Task: estimate the PBEsol result for the band of the symmetric C-H stretch of CH3 bonded to Si (3 modes per cell) at the reacting site before the step O-SiMe3* + Sn(NMe2)4 → O-Sn(NMe2)3* + SiMe3(NMe2) (earlier: SiMe3(NMe2) binds at O-H and loses NMe2 as HNMe2) on hydroxylated α-cristobalite SiO2(101) (single silanols, 4.9 OH/nm²) (1.6 nm² surface cell) (remark: such values missed their lab check in r2SCAN+rVV10).
Answer: intensity-weighted mean harmonic frequency 2945 cm-1